Simulation summary

DFT-r2SCAN gives an O atom (bonded to 3 In and 1 Zn; 3.32 Å from the defect) at an O vacancy (charge +2; the missing O was bonded to 2 In, 1 Ga and 1 Zn; nearest metals In at 2.0 Å, Ga at 2.1 Å, In at 2.6 Å, Zn at 2.8 Å and Zn at 3.2 Å) in amorphous In-Ga-Zn oxide (In:Ga:Zn = 3:1:2) (remark: such values missed their lab check; a learned potential made the glass; includes a lasting rearrangement of the glass) a ¹⁷O QCC (C_Q) of 2.49 MHz and an EFG tensor asymmetry of 0.62.
RPBE//r2SCAN+rVV10 predicts that the reaction 1/2 Cl2(g) → Cl(surface) on initially bare Au(100), after adsorbing 11.9 Cl per nm² (1.34 nm² cell) (remark: r2SCAN+rVV10 missed its lab check; a rebuilt layer, which a real surface needn't reach) has a cumulative average reaction energy up to this coverage, starting from zero of -0.48 eV and an average reaction energy from 8.9 per nm² to this coverage of -0.36 eV.
LAK on r2SCAN geometries gives an O atom (bonded to 4 In; 3.95 Å from the defect) at an O vacancy holding one H (charge +1; as H on metal; the missing O was bonded to 3 In; nearest metals In at 1.9 Å, In at 2.0 Å, In at 2.1 Å, In at 3.6 Å and In at 3.7 Å) in amorphous In-Zn oxide (In:Zn = 5:1) (remark: such values missed their lab check; a learned potential made the glass; the sign means little, as η is near 1) a ¹⁷O QCC (C_Q) of -1.86 MHz.
RPBE//rev-vdW-DF2 predicts that the reaction Si2Cl6* → SiCl2SiCl3* + Cl* on Ni-terminated δ-Ni2Si(100) (axes b < a < c) precovered with 3.8 Cl per nm² (1.05 nm² cell) (remark: the layer rearranges into a higher form than its reference, and a lower one may exist; any barrier to entering the layer is left out; DFT didn't follow the whole path) has a transition-state level on the energy profile, with the gas-phase reactant as zero of 1.34 eV.